With BEEF-vdW, we obtain for Ge3Se2Te (space group P21/m) a direction-averaged hole mass mh (harmonic mean) of 0.169 m₀. With r²SCAN+D3(BJ)-ATM, we obtain for CdIn4P4Se (space group R3m) a direction-averaged hole mass mh (harmonic mean) of 0.196 m₀. Calculations on tetragonal Au4 Br1 Cl1 K6 (space group I4/mmm) with r²SCAN+SOC yield a direction-averaged hole mass mh (harmonic mean) of 0.243 m₀. With HSE06, we obtain for CdPb2SeTe2 (space group I-4m2) (remark: doubtful) a direction-averaged hole mass mh (harmonic mean) of 1.180 m₀. Calculations on monoclinic Bi1 F5 Sn1 (space group C2/c) with r²SCAN (remark: doubtful) yield a direction-averaged hole mass mh (harmonic mean) of 1.247 m₀. With HSE06+D3(BJ), we obtain for monoclinic Br2 Hf1 Se2 (space group C2/m) (remark: doubtful) a direction-averaged hole mass mh (harmonic mean) of 1.172 m₀. Calculations on Ba3CaSe4 (space group Cmmm) with r²SCAN yield a direction-averaged hole mass mh (harmonic mean) of 0.499 m₀. With r²SCAN, we obtain for tetragonal Mg1 Se3 Zn2 (space group P-4m2) a direction-averaged hole mass mh (harmonic mean) of 0.453 m₀. Calculations on monoclinic Ag1 Se4 Sr2 Y1 (space group P2/m) with PBEsol yield a direction-averaged hole mass mh (harmonic mean) of 0.452 m₀, a shear modulus (VRH average) of 25.26 GPa, a VRH-averaged elastic modulus E of 65.83 GPa, a VRH Poisson's ratio of 0.303 and a longitudinal wave speed cL in a polycrystal of 4.052 km s⁻¹. Calculations on Fr3Cs2HBr4 (space group C2/m) with r²SCAN (remark: doubtful) yield a direction-averaged hole mass mh (harmonic mean) of 2.894 m₀. With PBEsol+D3(BJ), we obtain for tetragonal Al5 As2 P3 (space group I-4m2) a direction-averaged hole mass mh (harmonic mean) of 0.311 m₀. With r²SCAN, we obtain for monoclinic Cd3 Mg1 S1 Se1 Te2 (space group Pm) a direction-averaged hole mass mh (harmonic mean) of 0.354 m₀, a largest normal-mode wavenumber at the simulation cell's Brillouin-zone center of 299.7 cm⁻¹ and a mixing energy relative to MgCd3S3Se and MgCd3Te3Se in the Pm structure of 2.029 meV per atom. With PBEsol, we obtain for Sr3BiBr3 (space group Pm-3m) a direction-averaged hole mass mh (harmonic mean) of 0.267 m₀, a shear modulus (VRH average) of 16.72 GPa, a VRH-averaged elastic modulus E of 41.67 GPa, a C11 of 68.51 GPa and a C12 of 6.74 GPa. With PBEsol, we obtain for trigonal Hg1 Mg1 S4 Zn2 (space group P3m1) a direction-averaged hole mass mh (harmonic mean) of 0.411 m₀, a shear modulus (VRH average) of 22.10 GPa, a VRH-averaged elastic modulus E of 59.68 GPa, a C11 of 95.08 GPa and a C12 of 50.63 GPa. Calculations on YAgSSe (space group Cmm2) with r²SCAN+D3(BJ)-ATM yield a direction-averaged hole mass mh (harmonic mean) of 0.589 m₀. Calculations on monoclinic Ca1 Mg1 Ra2 Se4 (space group P2/m) with PBEsol yield a direction-averaged hole mass mh (harmonic mean) of 0.335 m₀, a shear modulus (VRH average) of 22.44 GPa, a VRH-averaged elastic modulus E of 57.66 GPa, a VRH Poisson's ratio of 0.285 and a longitudinal wave speed cL in a polycrystal of 3.596 km s⁻¹. With rev-vdW-DF2, we obtain for monoclinic I2 Pt1 Te1 (space group P21/m) a direction-averaged hole mass mh (harmonic mean) of 0.499 m₀. Calculations on monoclinic As2 Be1 Cd1 P2 Sr4 (space group Pm) with optB88-vdW yield a direction-averaged hole mass mh (harmonic mean) of 0.169 m₀. With BEEF-vdW, we obtain for monoclinic Pb2 Rb2 S3 (space group C2/m) a direction-averaged hole mass mh (harmonic mean) of 0.657 m₀. Calculations on orthorhombic Al2 B1 N2 P1 (space group Imm2) with MVS yield a direction-averaged hole mass mh (harmonic mean) of 0.424 m₀. Calculations on monoclinic Cd1 K2 O4 Pb1 (space group P2/m) with mBJ yield a direction-averaged hole mass mh (harmonic mean) of 1.903 m₀. With r²SCAN, we obtain for orthorhombic O5 Rb1 Sr2 Ta1 (space group Immm) (remark: doubtful: two programs disagree under PBEsol) a direction-averaged hole mass mh (harmonic mean) of 2.748 m₀. Calculations on monoclinic Ag1 S1 Sc1 Se1 (space group Cm) with LDA yield a direction-averaged hole mass mh (harmonic mean) of 0.300 m₀. Calculations on tetragonal F4 Ga1 Tl1 (space group P4/mmm) with r²SCAN yield a direction-averaged hole mass mh (harmonic mean) of 1.290 m₀. With AK13, we obtain for rhombohedral B2 Ga3 P5 (space group R3m) a direction-averaged hole mass mh (harmonic mean) of 0.315 m₀. Calculations on Hf3PtS7Te (space group R3m) with MS-PBEl yield a direction-averaged hole mass mh (harmonic mean) of 1.148 m₀. Calculations on orthorhombic Ca1 Lu2 O4 (space group Cmcm) with r²SCAN (remark: doubtful) yield a direction-averaged hole mass mh (harmonic mean) of 1.391 m₀. With PBEsol, we obtain for cubic Hf1 O3 Ra1 (space group Pm-3m) (remark: doubtful: two programs disagree under PBEsol) a direction-averaged hole mass mh (harmonic mean) of 0.592 m₀. With rMGGAC, we obtain for Cs2K2ZnBiP (space group R3m) a direction-averaged hole mass mh (harmonic mean) of 1.622 m₀. With r²SCAN, we obtain for orthorhombic Cu2 Rb2 S1 Se1 (space group Amm2) (remark: doubtful) a direction-averaged hole mass mh (harmonic mean) of 0.630 m₀. Calculations on rock salt CsF (+0.8% [001] uniaxial strain) with LDA (remark: doubtful) yield a direction-averaged hole mass mh (harmonic mean) of 1.878 m₀. Calculations on trigonal Cd1 Cr1 F6 In1 (space group P312) with PBEsol (remark: doubtful: two programs disagree under PBEsol) yield a direction-averaged hole mass mh (harmonic mean) of 2.276 m₀ and a largest on-site spin moment of 2.509 μB.